Computed values

1. Zn4SeS3 (space group P-43m), interstitial Ta, an ordered alloy: r2SCAN Bader charge of the Ta atom (defect charge +5) 2.02 e, Bader charge of the Ta atom (defect charge +3) 1.60 e, Bader charge of the Ta atom (defect charge +2) 1.31 e, Bader charge of the Ta atom (defect charge +1) 1.25 e, Bader charge of the Ta atom (defect charge -1) 1.28 e